First-principles data

compound & space group & case & method & remark & result & observed \\
\hline
Sb$_{2}$TeO$_{6}$ & Aea2 & - & SCAN & - & hole mass (harmonic mean over directions) 1.172 m_e & - \\
In$_{5}$Br$_{4}$I & C2/m & sheared by +3.6% between the [001] and [010] axes & PBEsol & doubtful & hole mass (harmonic mean over directions) 0.212 m_e & - \\
8H-silicon carbide & P6$_{3}$mc & biaxially strained by -0.8% in the (11$\bar{2}$0) plane & LDA & - & hole mass (harmonic mean over directions) 0.622 m_e; energy relative to the unstrained cell 2.310 meV/atom; mean in-plane stress, positive in tension -4.581 GPa & unstrained SiC (4H, P63mc): hole mass 1 m_e (density-of-states) \\
C$_{16}$H$_{8}$N$_{2}$ & P$\bar{1}$ & - & optB86b-vdW & - & hole mass (harmonic mean over directions) 3.054 m_e & - \\
C$_{10}$H$_{4}$F$_{3}$NO$_{2}$S & P2$_{1}$/c & 4 GPa & HSE06+D3(BJ) & doubtful & hole mass (harmonic mean over directions) 3.963 m_e & - \\
Li$_{2}$CdGeTe$_{4}$ & I$\bar{4}$2m & - & GAM & - & hole mass (harmonic mean over directions) 0.358 m_e & - \\
CdZn$_{3}$O$_{4}$ & Cm & - & LDA & doubtful: the gap is so narrow that the bands may be inverted & hole mass (harmonic mean over directions) 0.218 m_e & - \\
ScAgSe$_{2}$ & P$\bar{3}$m1 & biaxially strained by +0.75% in the (10$\bar{1}$0) plane & mBJ & - & hole mass (harmonic mean over directions) 0.371 m_e & - \\
CrGaB2O6 & R-3 & +2.25% uniaxial strain along [0001] & PBEsol & doubtful & hole mass (harmonic mean over directions) 4.132 m_e & - \\
C$_{10}$H$_{12}$N$_{2}$O$_{4}$ & P$\bar{1}$ & - & rVV10 & - & hole mass (harmonic mean over directions) 1.869 m_e & - \\
SnSiO$_{4}$ & P312 & +3% (0001) biaxial strain, out-of-plane dimension fixed & mBJ & doubtful & hole mass (harmonic mean over directions) 5.601 m_e & - \\
Pb$_{3}$CdS$_{2}$Se$_{2}$ & R3m & biaxially strained by -1.5% in the (11$\bar{2}$0) plane & r²SCAN+rVV10 & - & hole mass (harmonic mean over directions) 0.309 m_e & - \\